DFT results

Compound, Space group, Method, Shear modulus (Hill average) [GPa], Young's modulus (Hill average) [GPa], Elastic constant C11 [GPa], Elastic constant C12 [GPa], Elastic constant C13 [GPa], Elastic constant C33 [GPa]
InFe2Ti2, P4/mbm, PET-OMat-S (machine-learned potential), 51.10, 134.8, 194.5, 101.3, 97.89, 145.1
PdCo2Fe9, P4/mmm, SevenNet-0 (machine-learned potential), 34.45, 98.63, 321.3, 157.8, 238.2, 254.5